Within LAK on r²SCAN geometries, the metal atom (of those within 4 Å) whose 1s level changes most at an O vacancy (charge +2) in non-crystalline In–Ga–Zn oxide with [In]:[Ga]:[Zn] = 3:1:2 (remark: such values missed their lab check, which had only other elements; a learned potential made the glass; some sites aren't minima in HSE06; some sites include a lasting rearrangement of the glass) is found to have an average absolute ¹¹⁵In quadrupole coupling constant C_Q over 17 sites occupied by In of 266 MHz, an unsigned quadrupolar coupling C_Q of the ¹¹⁵In nucleus, lowest value among 17 sites where the species is In of 81 MHz, a ¹¹⁵In nuclear quadrupole coupling constant C_Q (absolute value, maximum over 17 indium sites) of 402 MHz, a 1σ scatter of absolute ¹¹⁵In C_Q values over 17 sites occupied by In of 86 MHz and a ¹¹⁵In NMR quadrupolar coupling magnitude abs(C_Q), averaged over the 11 sites with 5 In–O bonds each of 276 MHz.
Within r²SCAN-D4//ωB97X-D3(BJ) (ωB97X-V for some structures), the reactant complex of the gas-phase ligand exchange MoO2(acac)2 + BCl3 → MoO2(acac)Cl + BCl2OC(CH3)(CHC(CH3)(O)) (singlet; acac: acetylacetonate) (remark: not checked against measurements) is found to have a relative enthalpy ΔH at 298 K (isolated reactants taken as zero) of -88.5 kJ/mol.
SiGe (F-43m) with a substitutional zinc concentration of 1.5×10²¹ cm⁻³ (6.25% of the germanium sublattice) (ordered alloy, periodically repeated neutral dopants, lattice constants fixed at the undoped r2SCAN values, no SOC) was studied in r2SCAN meta-GGA (remark: the same calculation in HSE06 missed its lab check), where its calculated change in Eg with doping (host-like valence edge to host-like conduction edge) equals -0.211 eV.
An S atom (in F3S; bonded to 3 F, and to O of the surface) of reacted SF4 (split into F3S (on Hf and O) and F (on Hf)) on clean m-HfO2(-111) (adsorbate coverage of 0.76 per nm²) was studied in r²SCAN ΔSCF on r²SCAN+rVV10 geometries (remark: its lab check passed, but had no case like this; other products may be lower; less sure, as electrons probably drifted into a level that the hole pulls down), where its S 2p3/2 core-level binding energy (CLBE, from the surface's pre-adsorption vacuum level, aligned to one measured peak) equals 174.60 eV.
Within HSE06 hybrid DFT, Ga replacing In in bixbyite In2O3 (lowest-energy structure taken separately for each charge) (remark: not checked against measurements) is found to have an Ω_rel for q = +1 with EF at the valence-band maximum of -6.3 Å3 and a defect relaxation volume in charge state +1 at EF = E_CBM of -0.3 Å3.
Within PBE0-D3(BJ) on r²SCAN+rVV10 geometries, one NH3 molecule in amorphous SiO_x (x = 1.5) in a supercell of composition Si44O66 (at one cell's bottleneck, in a ring of 7 Si and 5 O atoms, centred 1.57 Å from the nearest atom of the undisturbed glass, closest contact H to O 1.80 Å) (remark: not checked against measurements; the glass is a bond-switching model; for the intact gas, which may also react with the glass; a lower path may be missing) is found to have an ETS − E_gas for permeation (TS: highest point of the easiest path through the glass, gas: free-gas reference state) of 0.89 eV and a diffusion barrier (highest point on the lowest-barrier path through the glass, relative to the lowest-energy site) of 1.54 eV.
Within BEEF-vdW + harmonic transition-state theory on rescaled rev-vdW-DF2 geometries and vibrations, inward O transport at the tetragonal MoSi2(110) surface terminated by both Mo and Si (9.3 O/nm² (5/cell), weakest-bound adatom, surface → subsurface (≤ 2.15 Å deep), most stable site of each, rest on the surface) (remark: not checked against measurements; a whole plane shifted sideways, so it may depend on the slab's size; the highest saddle may be that of a move along the surface; the saddle leads to a state with a displaced host atom; the saddle leads to a state with another adatom moved) is found to have a log₁₀ k (T = 200 °C, k in s⁻¹) of 3.9, a log₁₀ k (T = 300 °C, k in s⁻¹) of 5.5 and a log₁₀ k (T = 400 °C, k in s⁻¹) of 6.7.
A neutral S atom on Si's site in clean Si(001)-2×1, with its top two layers of Ge (2.36 nm² cell) was studied in RPBE//r²SCAN+rVV10 (remark: r2SCAN+rVV10 missed its lab check; includes a rearrangement of the surface; may include the trapping of the dopant's carrier), where its E(layer 4, under a dimer row) − E(layer 9) equals -1.33 eV.
Within B3LYP-D4/C-PCM, the first intermediate in the aqueous cleavage of the Si-Si bond of SiF3-Si(SiH3)(GeH3)2 (a cluster model of SiGe) by OH⁻ (3 further explicit waters, etchant at 1 mol/L, associative path; at this point: adduct) is found to have an interatomic distance r(Si-Si) for the bond to the departing group of 2.352 angstrom, a silicon–oxygen distance in the new bond of 1.672 angstrom and a ∠(new ligand–central atom–leaving group) of 121 °.
the first transition state in the aqueous cleavage of the Si-H bond of SiH2(SiH3)-H (a cluster model of silicon) by NH2O⁻ (3 further explicit waters, etchant at 1 mol/L, associative path; at this point: Si-O forms) was studied in B3LYP-D4/C-PCM, where its length of the Si–H bond to the leaving group equals 1.485 angstrom, its magnitude of the imaginary frequency ν‡ equals 51 cm-1, its silicon–oxygen separation along the forming bond equals 3.557 angstrom and its angle between the forming bond and the leaving-group bond equals 62 °.
Al(CH3O) on the Al-terminated (110) surface of D0₂₃ ZrAl3 was studied in r²SCAN+rVV10//rev-vdW-DF2 (remark: the same calculation in rev-vdW-DF2 missed its lab check), where its formation energy w.r.t. Al(s) + CH4(g) + H2O(g) + H2(g) equals -0.09 eV.
Within LAK on r²SCAN geometries, a Ga atom (bonded to 4 O; 3.32 Å from the defect) at an O vacancy (charge +2; the missing O was bonded to 2 Ga and 1 Zn; nearest metals Zn at 1.6 Å, Ga at 2.2 Å, Ga at 2.6 Å, Zn at 3.2 Å and Ga at 3.3 Å) in amorphous Ga-Zn-O with Ga:Zn = 1:1 (remark: such values missed their lab check; a learned potential made the glass; includes a lasting rearrangement of the glass) is found to have a gallium-71 quadrupolar coupling C_Q of -15.0 MHz.
Within HISS, C replacing Si in β-Si3N4 (μ_tot(q = 0) = 0 μB, μ_tot(q = -1) = 1 μB) (remark: one charge is never the lowest (negative U)) is found to have a mass-weighted structural difference ΔQ = (Σ mi ΔR_i²)^½ between charge states 0 and -1 of 3.36 amu^½ Å and a peak atomic displacement for the 0/-1 charge-state pair of 0.49 angstrom.
an extra He atom in amorphous WN (in one cell, at the highest saddle of the easiest endless path, with nearby atoms N 1.97, N 2.00, N 2.01, N 2.10, W 2.16, W 2.44, W 2.51, W 2.72 Å away, without zero-point energy) was studied in r2SCAN meta-GGA (remark: not checked against measurements; for H in metallic glasses such barriers are mostly above the measured ones; a learned potential made the glass), where its activation energy of permeation per atom, from He gas equals 2.82 eV and its diffusion activation energy ED equals 2.27 eV.
Within r²SCAN with HSE06 band edges, Ir on Y's site in cubic Y2O3 [Ia-3] (on the 8a site with 6 O neighbours at a mean 2.28 Å, in the growth that favours it most, with chemical potentials relative to the elements of 0 eV for Ir and -7.44 eV for Y) (remark: an unsure finite-size correction; not checked against measurements) is found to have a formation energy E_f of the defect with charge -4 for a Fermi level at the top of the valence band of 19.97 eV.
An O atom (neighbours Ga at 1.87 Å (which has 5 O), In at 1.99 Å (5 O), In at 2.17 Å (6 O); 2.56 Å from the defect) at an O vacancy (charge +2; the missing O was bonded to 2 In and 2 Ga; nearest metals In at 2.2 Å, Ga at 2.3 Å, Ga at 2.4 Å, In at 2.7 Å and Ga at 3.3 Å) in InGaZnO4 with an amorphous structure was studied in HSE06 on r²SCAN geometries (remark: such values missed their lab check; a learned potential made the glass), where its oxygen-17 quadrupolar coupling C_Q equals 5.47 MHz and its quadrupolar asymmetry parameter ηQ equals 0.86.
The etch step (*NH)(*O)Si(OH)2 + H2O(g) + H2O(g) → (*NH)Si(OH)3 + *OH + H2O(g) (H2O breaking the Si-O back bond, with a second H2O as the proton's relay; once the site has reacted with 1 H2O) on amorphous Si2N2O surface bearing 1.7 NH2 groups, 3.4 OH groups and 3.4 NH groups per square nanometer (reaction site: Si, initial bonds to O: 1.62, 1.63 and 1.66 Å, to N: 1.71 Å, bond broken: 1.66 Å, cell area: 1.18 nm²) was studied in r²SCAN+rVV10 (remark: its edge-sharing tetrahedra may be unusually reactive; one patch of a glass that a learned potential made; one site of one small amorphous model; the surface is metastable, as it has a lower form), where its length of the newly formed Si–O bond in the product equals 1.72 angstrom and its length of the newly formed O–H bond in the product equals 1.00 angstrom.
Within HSE06 ΔSCF on r²SCAN+rVV10 geometries, a surface Zr atom (bonded to 6 O, and to O of the adsorbate; 1.3 Å below the adsorbate-free surface's top heavy atom) beside the adsorbed product of the step O-Hf(NEtMe)3* + H2O → O-Hf(NEtMe)2(OH)* + HNEtMe (earlier: Hf(NEtMe)4 binds at O-H and loses NEtMe as HNEtMe) on surface-hydroxylated m-ZrO2(-111) (4.5 OH_br/nm²) (adsorbate coverage of 0.75 per nm²) (remark: its lab check passed, but had no case like this; its calibration, in a metal, may not carry over; the product may have lower forms; less sure, as electrons probably drifted into a level that the hole pulls down; less sure for a transition metal in a compound) is found to have a Zr 3d5/2 core-level binding energy (CLBE, from the surface's pre-adsorption vacuum level, aligned to one measured peak) of 186.47 eV.
Within binary-encounter-Bethe (BEB) theory on G0W0 levels//ωB97X-D3(BJ), gaseous MnCp(CO)2(NH3) (name: amminedicarbonyl(cyclopentadienyl)manganese) (remark: not checked against measurements) is found to have a peak value of the total electron ionisation cross-section Q_ion of 26.7 Å² and an electron impact energy at maximum σ_ion of 82 eV.
Within harmonic transition-state theory on r²SCAN+rVV10//rev-vdW-DF2, the reaction Al(CH3CH(CH2)CH3)3* → Al(CH3CH(CH2)CH3)2* + CH3CH(CH2)CH3* on Al-terminated RuAl(100) precovered with 2.5 (Cp) per nm² (cell cross-section 1.61 nm^2) (remark: the same calculation in rev-vdW-DF2 missed its lab check on clean surfaces' barriers; may be too fast, as any rise to the separated fragments isn't counted) is found to have a lg(k_fwd/s⁻¹) at 200 °C of 1.9, a lg(k_fwd/s⁻¹) at 300 °C of 3.5, a lg(k_fwd/s⁻¹) at 400 °C of 4.7 and a base-10 logarithm of the reaction probability per incident gas molecule at 300 °C, if not blocked by the layer of -7.4.
One triplet O2 molecule in amorphous-phase Al2O3 (at rest in the lowest-energy site of one cell, centered 2.47 Å from the nearest atom of the pristine glass, shortest contact O–Al 2.40 Å) was studied in r²SCAN+rVV10 (remark: a learned potential made the glass; the search can miss sites where the gas takes an electron or reacts), where its harmonic wavenumber ν̃ of the highest-frequency guest mode in a rigid glass matrix equals 1560 cm-1, its 2nd highest harmonic frequency from the guest-only partial Hessian equals 290 cm-1, its 3rd highest harmonic frequency from the guest-only partial Hessian equals 240 cm-1, its rigid-host harmonic frequency ω of guest mode 4 (in descending order of frequency) equals 210 cm-1, its rigid-host harmonic frequency ω of guest mode 5 (in descending order of frequency) equals 170 cm-1 and its rigid-host harmonic frequency ω of guest mode 6 (in descending order of frequency) equals 110 cm-1.
An In atom (bonded to 5 O; 2.60 Å from the defect) at two interstitial H from a split H2 (charge 0; as one H on metal and a hydroxyl; the metals nearest to either H are Zn at 1.7 Å, Zn at 1.8 Å, Zn at 2.2 Å, In at 2.6 Å and In at 2.8 Å) in amorphous In-Ga-Zn oxide (In:Ga:Zn = 2:1:3) was studied in LAK on r²SCAN geometries (remark: such values missed their lab check, which had only other elements; a learned potential made the glass; the sign means little, as η is near 1), where its ¹¹⁵In NMR quadrupolar coupling parameter C_Q equals -195 MHz.
a 2-atom Bi cluster on the bare MgO(100) surface (most stable structure located, not reacted with the substrate) was studied in DFT (PBEsol) (remark: the same calculation in r2SCAN+rVV10 missed its lab check), where its Eb/n relative to isolated adatoms (positive = attractive) equals 1.24 eV, its energy required to detach a single atom from the cluster onto the bare surface as an isolated adatom equals 2.47 eV and its Eb = (E_slab + n E_atom − E_cluster/slab)/n equals 1.77 eV.
Within RPBE//r²SCAN+rVV10, the ligand transfer F* + NbCl5 → Cl* + NbFCl4, which hands Cl to a top La atom (originally bonded to 9 F) on LaF3 (0001) surface (1.33 nm^2 surface supercell) (remark: r2SCAN+rVV10 missed its lab check on barriers; a higher saddle may lie on the way; a lower path may exist) is found to have a barrier height measured from the adsorbed state of 1.12 eV, a transition state energy with respect to the separated reactants of 1.09 eV and an ETS − E_products(ads) of 0.02 eV.
A Cl atom (bonded to Si of the surface; one of 2 alike) of intact adsorbed InCl3 on clean NiSi(010) (Pnma setting, b the shortest axis) (adsorbate coverage of 0.89 per nm²) was studied in r²SCAN ΔSCF on r²SCAN+rVV10 geometries (remark: not checked against measurements; the thin slab distorts; the surface is metastable, as it has a lower form; partly dissociated, with a bond stretched by over 18%; at best metastable, as a reacted form is lower), where its Cl 2p3/2 BE shift (after adding the work function of the surface without adsorbates, reference: Cl attached to In in InCl3 vapor) equals -2.29 eV, its Cl 2p3/2 BE shift, initial-state part (adsorbate-free surface WF added, reference: Cl bonded to In in gas-phase InCl3) equals 0.22 eV and its Cl 2p3/2 BE shift due to final-state effects, referenced to Cl bound to In in InCl3 vapor (WF of the adsorbate-free surface added to the BE) equals -2.51 eV.
A complex of Mn replacing Ga and Sn replacing Ga in α-GaN (charge 0, spin 5/2, about C1 symmetry, nucleus: Ga with 4 N at 1.91 to 1.96 Å, 3.19 Å from the atom with the most spin) was studied in r²SCAN on HSE06 geometries, where its ⁶⁹Ga quadrupole coupling constant equals -8.76 MHz and its ∫(ρ↑ − ρ↓) dV over the atom's Voronoi cell equals 0.008 electrons.
Within harmonic transition-state theory on rev-vdW-DF2, AlCl* → Al* + Cl* on Al/Rh-terminated RhAl(110) with 7.9 P/nm² preadsorbed (cell cross-section 1.01 nm^2) (remark: this method missed its lab check on clean surfaces' barriers; the surface itself rearranges; the layer rearranges into a lower form than its reference; the layer has a lower arrangement that the search missed; the barrier may be too high, as the path starts above the reactants' lowest state; counts from the reactant's rearranged layer; the top may be too high, as its layer is in a higher form than the reactant's; the search may have missed a lower arrangement of the layer) is found to have a lg(k_fwd/s⁻¹) at 200 °C of -8.0, a lg(k_fwd/s⁻¹) at 300 °C of -4.4 and a lg(k_fwd/s⁻¹) at 400 °C of -1.8.
Within CCSD(T)//ωB97X-D3(BJ), the vapor-phase conversion of AlH(CH3)2 to Al(N(CH3)2)(CH3)2 by protonolysis with HN(CH3)2 (byproduct H2) (remark: the same calculation in ωB97M-V missed its lab check on activation energies) is found to have a H(TS) − H(separated reactants) at 298 K on the singlet (S = 0) surface of -4.4 kJ/mol.
An O atom (bonded to 1 In and 2 Ga at 1.83 to 2.10 Å) in amorphous In-Ga-O with In:Ga = 1:5 (melt-quench model no. 4, without defects) was studied in r²SCAN with semicore states (remark: such values missed their lab check; a learned potential made the glass), where its oxygen-17 quadrupolar coupling C_Q equals 5.72 MHz.
the vapor-phase abstraction reaction between CuCl and GeH3 that yields a free Cu atom and GeH3Cl was studied in PW6B95-D3(BJ)//ωB97X-D3(BJ) (remark: the same calculation in ωB97M-V missed its lab check on transition metals' reaction enthalpies), where its heat of reaction ΔH at 298 K equals -53.5 kJ/mol.
Within HSE06 hybrid DFT, Si on C's site near the interface of SiO2 on the polar faces of 4H-SiC (model 3) (6.4 Å into the 4H-SiC from interface 1, the Si face, (0001), of 4H-SiC against SiO2, at a site bonded to 4 Si) (remark: one site in one model; this method missed its lab check) is found to have a +1/0 CTL referenced to the 4H-SiC VBM of 0.36 eV, a depth of the +1/0 charge transition level below the conduction band edge of 4H-SiC of 2.77 eV, an Et − Ev (+1/0), a-SiO2 of 2.79 eV and a separation between the amorphous SiO2 conduction-band edge and the +1/0 trap level, EC − Et of 4.68 eV.
the vapor-phase conversion of Al(CH3)2Cl to Al(N(CH3)2)(CH3)Cl by protonolysis with HN(CH3)2 (byproduct CH4) was studied in transition-state theory with Eckart tunneling on CCSD(T)//ωB97X-D3(BJ) (remark: the same calculation in ωB97M-V missed its lab check on rates), where its log10 rate constant (cm3 molecule-1 s-1, 100 °C, high-P limit) equals -16.3, its log10 rate constant (cm3 molecule-1 s-1, 200 °C, high-P limit) equals -16.0, its log10 rate constant (cm3 molecule-1 s-1, 300 °C, high-P limit) equals -15.7 and its log10 rate constant (cm3 molecule-1 s-1, 400 °C, high-P limit) equals -15.5.